Computed values

a-GaZnO (Ga:Zn = 1:2), 13 O atoms (those within 4 Å of the defect) at an O vacancy holding one H (charge +1; as H on metal; the missing O was bonded to 1 Ga and 3 Zn; nearest metals Zn at 1.8 Å, Zn at 1.9 Å, Zn at 2.8 Å, Ga at 3.0 Å and Zn at 3.2 Å) by r2SCAN meta-GGA (remark: not checked against measurements; a learned potential made the glass; includes a lasting rearrangement of the glass; without the cell's charged background, about 0.2 eV higher per unit of positive charge) => initial-state ⟨E_B(defect) − E_B(no defect)⟩ for the O 1s level of the same atoms 0.02 eV
GaSb (F-43m) with O on 1.56% of the Sb sites (2.7×10²⁰ cm⁻³), periodic array of neutral dopants, at the undoped r2SCAN+rVV10 lattice, site symmetry 3m, no spin-orbit coupling by TASK on r2SCAN geometries (remark: not checked against measurements; another form is close in energy, and other methods may prefer it; the conduction band edge is ill-defined) => ΔE_C on doping, lowest sublevel of the split edge -0.865 eV, spectral weight carried by the lowest level arising from the conduction-band-edge splitting 22 %, doping-induced energy shift of the second level from the bottom of the split CB edge manifold 0.068 eV, spectral weight of the second-lowest CBM-derived level 56 %, doping-induced shift of the third-lowest sublevel of the split conduction band edge 0.147 eV, percentage spectral weight of the third-lowest split CBM level 8 %
amorphous indium gallium zinc oxide with an atomic ratio of In:Ga:Zn = 3:1:1, O atom (of a hydroxyl; neighbours In at 2.17 Å (which has 5 O), In at 2.37 Å (6 O), In at 2.55 Å (6 O); H at 0.993 Å; 0.99 Å from the defect) at interstitial H (charge +1; as a hydroxyl; nearest metals In at 2.4 Å, Zn at 2.6 Å, In at 2.6 Å, In at 2.9 Å and Ga at 3.0 Å) by LAK ΔSCF on r2SCAN geometries (remark: a learned potential made the glass; without the cell's charged background, about 0.2 eV higher per unit of positive charge) => O 1s XPS binding energy shift vs. the mean over O atoms in the defect-free film 1.41 eV
complex of one oxygen vacancy and 2 hydrogen atoms near the interface of Al2O3 on the cation-terminated In0.5Ga0.5As(001) surface, In0.5Ga0.5As side, 0.1 Å from interface 1, i.e. the upper (001) face of In0.5Ga0.5As with cation termination meeting Al2O3 by HISS (remark: one site in one model; not checked against measurements) => energy released on binding 2 free H atoms at constant charge +2 5.71 eV, energy released on binding 2 free H atoms at constant charge +1 4.56 eV, energy released on binding 2 free H atoms at constant charge 0 4.22 eV, energy to remove 2 H atoms to the free-atom limit, Fermi level at the top of the In0.5Ga0.5As valence band 5.45 eV, energy to remove 2 H atoms to the free-atom limit, Fermi level at the In0.5Ga0.5As midgap 4.62 eV, energy released on binding 2 free H atoms, E_F = E_CBM of In0.5Ga0.5As 4.22 eV
interstitial H near the interface of monoclinic ZrO2(001) on amorphous SiO2, 1.5 Å into the amorphous SiO2 from interface 1, bonded to 1 O at charge +1, bonded to 1 Si at charge -1 by HSE06 hybrid DFT (remark: one site in one model; shallow levels aren't counted; includes a wider rearrangement of the stack; its depth differs with its charge) => q_stable at E_F = E_VBM of monoclinic ZrO2 1 e, stable q for E_F = CBM of monoclinic ZrO2 -1 e
atomic H adsorbed on Al/Ni-terminated NiAl(110) precovered with 1.2 iPr-amd per nm², 1.64 nm² cell, iPr-amd: N,N'-diisopropylacetamidinate by rev-vdW-DF2 (remark: this method missed its lab check on clean surfaces; the clean surface's cell may differ in width) => change in adsorption energy relative to the clean surface (positive = weaker binding) -0.06 eV
aqueous equilibrium [Cr(SO4)(H2O)5]⁺ + SO4²⁻ ⇌ [Cr(SO4)2(H2O)4]⁻ + H2O, ligand, in any protonation state: sulfate by r2SCAN-D4/SMD//B3LYP-D4 with no outer waters (remark: the same calculation in ωB97M-V/SMD missed its lab check; the method's mean absolute error on like measurements is 10.1 log units) => log10 K_assoc at T = 25 °C 16.1
reaction Ru(cymene)(tmm)* → Ru(tmm)* + cymene* on Ru(0001) precovered with 7.5 O per nm², 1.59 nm² cell, cymene: p-cymene, tmm: trimethylenemethane by harmonic transition-state theory on RPBE//rev-vdW-DF2 (remark: the path may rise further; any barrier to entering the layer is left out; only an estimate, as no saddle converged; may be too fast, as any rise to the separated fragments isn't counted) => log10 of the reactive sticking probability at 300 °C, assuming no blocking by the layer -27.0
amorphous indium gallium zinc oxide with an atomic ratio of In:Ga:Zn = 5:1:6, O atom (of those within 4 Å) whose 1s level changes most at an O vacancy (charge 0) by r2SCAN with a full core hole (remark: such values missed their lab check; a learned potential made the glass; some sites may ionize in a larger cell; some sites include a lasting rearrangement of the glass) => spectral center of mass of the oxygen K-edge XAS within 528–548 eV, after 1 eV broadening and alignment to the measured ZnO peak, mean over the 3 oxygen sites whose bonded neighbors are 2 indium, 1 gallium and 1 zinc 538.37 eV, E_centroid (O K-edge XAS, 528–548 eV, 1 eV broadening, calibrated to expt. ZnO peak, avg. of the 5 sites bonded to 1 In + 3 Zn) 538.42 eV, E_onset(defect) − E_onset(defect-free) for the O K edge of the same atom, averaged over 26 sites -0.16 eV, edge-onset shift ΔE in the O K-edge absorption spectrum versus the same atom in the defect-free host, lowest of 26 sites -0.50 eV, change in onset energy of an atom's O K-edge absorption on introducing the defect, highest of 26 sites 0.51 eV, site-to-site variation in the shift of the oxygen K-edge onset (1σ, 26 sites) 0.29 eV
β-Si3N4(0001) with 6.0 NH2 and 6.0 NH per nm², band of the C-H stretch of CH2 bonded to C and N (the higher in wavenumber of 2 such; one mode per cell) at the reacting site before the step N-Hf(NH2)(NEtMe)2* + NH3 → N-Hf(NH2)2(NEtMe)* + HNEtMe (earlier: Hf(NEtMe)4 binds at N-H and loses NEtMe as HNEtMe, then NH3 replaces the grafted group's NEtMe with NH2, releasing HNEtMe), 1.5 nm² cell by r2SCAN+rVV10 (remark: not checked against measurements) => infrared intensity per cell for polarization perpendicular to the surface 9.7 km/mol
N2H4 on the rutile SnO2 (110) surface, bare, adsorbed as the whole molecule, 0.78 per square nanometre by r2SCAN+rVV10 (remark: depends on the slab's thickness) => ΔE_ads (negative means binding) -2.54 eV
gas-phase reaction HfH(CH3O)3 + H2 → HfH2(CH3O)2 + CH3OH by CCSD(T)//ωB97X-D3(BJ) (remark: the same calculation in ωB97M-V missed its lab check on activation energies; the saddle lies below the separated products; its basis overbinds saddles with such heavy atoms, so the barrier is probably too low) => 298 K activation enthalpy for the singlet channel measured from the separated-reactant asymptote 136.8 kJ/mol
amorphous indium gallium zinc oxide with an atomic ratio of In:Ga:Zn = 1:4:1, O atom (bonded to 3 Ga at 1.80 to 2.03 Å), quenched sample no. 6, free of defects by HSE06 on r2SCAN geometries (remark: such values missed their lab check; a learned potential made the glass) => ¹⁷O QCC (C_Q) 5.08 MHz
W (Im-3m), adsorbed atomic F on the (110) surface, unreconstructed, with the step along [1-11], on the vicinal (5 4 -1) surface with terraces 11.6 Å wide, one F per 8.2 Å of step by r2SCAN+rVV10 on rescaled PBEsol geometries (remark: this method missed its lab check) => energy gain on moving from the preferred terrace site to the preferred step site (positive if more stable at the step) 0.99 eV, change in step energy per unit length on moving F from the terrace to the step -120 meV/Å, log10 enrichment factor of the preferred step site over the preferred terrace site from dilute-limit Boltzmann statistics at 25 °C 16.7, log10 enrichment factor of the preferred step site over the preferred terrace site from dilute-limit Boltzmann statistics at 200 °C 10.5, log10 enrichment factor of the preferred step site over the preferred terrace site from dilute-limit Boltzmann statistics at 400 °C 7.4
monoclinic HfO2, Si_Hf-Al_Hf pair, charge 0, spin 1/2, about C1 symmetry, nucleus: O with 1 Si at 1.66 Å and 2 Hf at 2.19 to 2.71 Å, 2.13 Å from the atom with the most spin by DD-PBE0 on HSE06 geometries (remark: a lower, rearranged state exists) => ¹⁷O A_iso -66.7 MHz, electron–nuclear dipolar coupling constant T for ¹⁷O (A∥ = A_iso + 2T) -60.4 MHz, e²qQ/h for ¹⁷O 5.74 MHz, integrated spin magnetization in the atom's Voronoi volume 0.360 electrons
Al (Fm-3m, no. 225), randomly distributed Zn_Al substitutional defects, c = 12.0/100 per lattice site by LDA on PBEsol geometries => electronic density of states at the Fermi energy, N(E_F) 0.37 states/(eV atom)
ZnTe (F-43m) with a substitutional iodine concentration of 1.1×10²¹ cm⁻³ (6.25% of the tellurium sublattice), ordered neutral dopants, r2SCAN+rVV10 lattice parameters of the pristine host, spin-orbit coupling neglected by TASK on r2SCAN geometries (remark: not checked against measurements) => undoped-host L-valley offset E_L − E_c 0.263 eV, change from undoped to doped in the band-edge-referenced energy of the L conduction valley 0.021 eV
amorphous ZrF4, reaction Zr* + 4 F* + 4 CH3OH(g) → Zr vacancy + Zr(OCH3)4(g) + 4 HF(g) at a top Zr atom (originally bonded to 6 F), 1.39 nm² cell by r2SCAN+rVV10 (remark: this method missed its lab check on which materials etch; one site of one small amorphous model) => overall reaction energy, normalized per atom removed 4.91 eV
4H-SiC, vanadium-on-Si substitution paired with a Mg-on-Si substitution, 4H, -1 charge state, two Si sites coordinated by 4 C (1.88–1.89 Å) and by 4 C (1.89–1.90 Å) respectively by r2SCAN meta-GGA => Bader charge of one C atom 1.2 Å from the defect center -2.15 e, Bader charge of one C atom 2.1 Å from the defect center -2.40 e, C Bader charge averaged over 2 atoms located 2.6 Å from the center of the defect -2.76 e, Si Bader charge averaged over 2 atoms located 2.7 Å from the center of the defect 2.74 e, C Bader charge averaged over 2 atoms located 3.1 Å from the center of the defect -2.38 e, Bader charge of one C atom 3.5 Å from the defect center -2.74 e
one H atom on suspended 1H-WS2 monolayer with a closest-spaced top–bottom pair of S vacancies, at its landing spot on the sheet by r2SCAN+rVV10 => frozen-sheet ν̃_harm of the highest guest mode 1211 1/cm, wavenumber of the guest's 2nd highest vibration in the harmonic approximation (sheet immobilised) 1000 1/cm, 3rd highest harmonic wavenumber of the guest with the sheet frozen 816 1/cm
a shorted capacitor of wurtzite ZnO (0001) between N-ended HfN(111) electrodes, 8 cation planes thick, rock-salt HfN strained to fit the film, abrupt single-domain model, planes counted from the interface that the polarization points away from by r2SCAN+rVV10 (remark: not checked against measurements; an electrode reconstructed) => out-of-plane polar cation–anion displacement in cation layer 7 0.63 Å, out-of-plane polar cation–anion displacement in cation layer 8 0.66 Å
As on Ga's site near the interface of HfO2 on GaAs(110), 7.1 Å into the GaAs from interface 2, the lower (110) face of GaAs against HfO2, at a site bonded to 4 As by r2SCAN meta-GGA (remark: one site in one model; the same calculation in HSE06 missed its lab check) => U_eff = E(q+1) + E(q−1) − 2E(q) at q = +1 0.39 eV, U_eff = E(q+1) + E(q−1) − 2E(q) at q = 0 0.84 eV, U_eff = E(q+1) + E(q−1) − 2E(q) at q = -1 -0.18 eV
aqueous cleavage of the Si-Ge bond of SiH-Ge at a corner of a ten-atom cage cut from silicon and capped with H, as on a (111) face, with Si elsewhere (a cluster model of SiGe) by water, microsolvated by 3 additional waters, in pure water, associative channel by r2SCAN-D4/SMD//B3LYP-D4 (remark: this method missed its lab check; rough, as its top isn't a saddle; ωB97M-V's barriers for Ge and SiGe are far above those from measured etch rates) => ΔG‡ at 25 °C (maximum rise in G from the reactants or any prior minimum) 119.5 kJ/mol, log10 of the reaction rate per bond in 1/s from the Eyring equation for pure water at 25 °C -8.1
amorphous In-Ga-Zn oxide (In:Ga:Zn = 3:2:1), O atom (bonded to 2 In and 1 Ga; 3.13 Å from the defect) at an O vacancy (charge +2; the missing O was bonded to 1 In and 2 Ga; nearest metals Ga at 1.7 Å, In at 2.3 Å, Ga at 2.9 Å, Ga at 3.0 Å and In at 3.5 Å) by r2SCAN meta-GGA (remark: such values missed their lab check; a learned potential made the glass) => ¹⁷O QCC (C_Q) 4.63 MHz, quadrupole asymmetry parameter η 0.35